Calculated properties

1. β-silicon carbide, Ag_Si defect, 3C polytype, charge 0, spin 3/2, about Td symmetry, nucleus: Si with 4 C at 1.89 Å, 5.34 Å from the atom with the most spin, mean of 12 alike: HSE06 hybrid DFT net spin on the atom (in its Voronoi cell) 0.000 electrons